First-principles data

formula  symmetry  method  compression modulus [GPa]  measured
ZnGa2SnN4  #82  r2SCAN meta-GGA  174  -
Ca2MoTeO8  P2  r2SCAN meta-GGA  96  -
Y12ScMg45  #160  r2SCAN meta-GGA  44  -
Mg7Cd3O10  #123  r2SCAN meta-GGA  153  -
Ti3C2O2  #166  r²SCAN+rVV10  113  -
Dy2Ru2GaSi3  P21/m  DFT (PBEsol)  130  -
NbMnCo  #74  r2SCAN meta-GGA  178  -
Ca3C24F2  #191  r²SCAN+rVV10  146  -
Mn4Ni6CuGe6  Im-3m  r2SCAN meta-GGA  125  -
H6SiC2P2O6  #148  r²SCAN+rVV10  23  -
Ra2OsO6  Fm-3m  r2SCAN meta-GGA  60  -
La3Ni4  #148  r2SCAN meta-GGA  71  -
K3Y3AgMgGaSe3S6  #1  r2SCAN meta-GGA  47  -
D023-ZrGa3  I4/mmm  r2SCAN meta-GGA  107  -
Y3AlO6  #148  r2SCAN meta-GGA  164  -
cuprite Cu2O  -  r²SCAN+U  120  bulk modulus = 111.96 GPa (298 K, adiabatic)